Simulation summary

crystal  symmetry  case  functional  calculated VBM–CBM gap [eV]
InV2  I4/mmm, no. 139  uniaxial strain ε = -1.5% along [001]  hybrid DFT (HSE06)  0.00
zirconium germanate  I41/a, no. 88  -  HISS  6.77